[r2SCAN] KSrPaZrO₆ (space group No. 4): volume = 15 Å³ per atom